Within r²SCAN, Sc6SnSb2Se3 [C2/m] is found to have a maximum ρλ over the transport axes of 23.6 ×10⁻¹⁶ Ω m². Within r²SCAN, SmCoGa2 [Cmmm] is found to have a maximum ρλ over the transport axes of 58.7 ×10⁻¹⁶ Ω m². Within r²SCAN, Mg2Ir5GeB2 [P4/mbm] is found to have a maximum ρλ over the transport axes of 39.7 ×10⁻¹⁶ Ω m². Within r²SCAN, AgTaSe3 [Cmcm] is found to have a maximum ρλ over the transport axes of 759 ×10⁻¹⁶ Ω m².